Calculated properties

- Mn3Al10 (space group P63/mmc), Ag substituting for Mn, 1 in 6: PBEsol+DMFT largest lasting moment of a d shell in the paramagnet 0.865 μB, largest instantaneous moment of a d shell 2.072 μB